According to r²SCAN+rVV10, an Ag monomer at a close-packed step on Rh(100) (remark: this method missed its lab check on metal adatoms; the program warned about an electronic state; the slab's magnetism may be an artefact) has an atomic adsorption energy at the ascending step edge, relative to the free atom (negative if bound) of -3.523 eV.

According to r²SCAN+rVV10, a Fe monomer at a close-packed step on V(110) (remark: this method missed its lab check on metal adatoms; the adatom is metastable, as it's lower once it enters or rearranges the surface; functionals disagree on its spin) has an atomic adsorption energy at the ascending step edge, relative to the free atom (negative if bound) of -4.603 eV.

According to r²SCAN+rVV10, a single Zn adatom at a B step (with a triangular microfacet) of Pd(111) (remark: this method missed its lab check on metal adatoms; the slab's magnetism may be an artefact) has an atomic adsorption energy at the ascending step edge, relative to the free atom (negative if bound) of -2.960 eV.

At the RPBE level, isolated In(ads) at step B (triangular microfacet) of Hf(0001) (remark: the same calculation in r2SCAN+rVV10 missed its lab check on metal adatoms) shows an atomic adsorption energy at the ascending step edge, relative to the free atom (negative if bound) of -2.980 eV.

At the RPBE level, the Cr monomer at an A step (square microfacet) on Pt(111) (remark: the same calculation in r2SCAN+rVV10 missed its lab check on metal adatoms) shows an atomic adsorption energy at the ascending step edge, relative to the free atom (negative if bound) of -3.899 eV.

According to RPBE, isolated Ni(ads) at step B (triangular microfacet) of Al(111) (remark: the same calculation in r2SCAN+rVV10 missed its lab check on metal adatoms; the adatom is metastable, as it's lower once it enters or rearranges the surface) has an atomic adsorption energy at the ascending step edge, relative to the free atom (negative if bound) of -4.560 eV.

At the RPBE level, the Mg monomer at an A step (square microfacet) on Au(111) (remark: the same calculation in r2SCAN+rVV10 missed its lab check on metal adatoms; the adatom is metastable, as it's lower once it enters or rearranges the surface) shows an atomic adsorption energy at the ascending step edge, relative to the free atom (negative if bound) of -2.324 eV.

At the r²SCAN+rVV10 level, a Mo monomer at a close-packed step on Ag(100) (remark: this method missed its lab check on metal adatoms; the adatom is metastable, as it's lower once it enters or rearranges the surface) shows an atomic adsorption energy at the ascending step edge, relative to the free atom (negative if bound) of -2.569 eV.

At the DFT-PBEsol level, a single Bi adatom at an A step (with a square microfacet) of Os(0001) (remark: the same calculation in r2SCAN+rVV10 missed its lab check on metal adatoms) shows an atomic adsorption energy at the ascending step edge, relative to the free atom (negative if bound) of -5.620 eV.